Simulation summary

PbBrF (P4/nmm) by hybrid DFT (HSE06) => magnetic moment 0.00 μ_B/atom
NaVH4 (P4/mmm) by DFT (r2SCAN) => magnetic moment 0.00 μ_B/atom
Fe₂GaGeN₄ (No. 82) by DFT (r2SCAN) => magnetic moment 0.11 μ_B/atom
Cd(NH₂)I (No. 25) by r2SCAN+rVV10 => magnetic moment 0.00 μ_B/atom